First-principles data

At the r²SCAN level, a-In$_{0.57}$Sn$_{0.26}$W$_{0.17}$O$_{1.885}$ (remark: a learned potential made the glass) shows a total dielectric constant (electronic + ionic) of 16.0.
At the r²SCAN level, a-B$_{0.5}$Si$_{0.5}$O$_{1.75}$ (remark: a learned potential made the glass) shows a total dielectric constant (electronic + ionic) of 3.69.
According to r²SCAN, amorphous Ta63Hf24Si13 oxide (remark: a learned potential made the glass) has a total dielectric constant (electronic + ionic) of 13.1.
According to r²SCAN, a-In$_{0.73}$Si$_{0.21}$Ga$_{0.06}$O$_{1.605}$ (remark: a learned potential made the glass) has a total dielectric constant (electronic + ionic) of 13.2.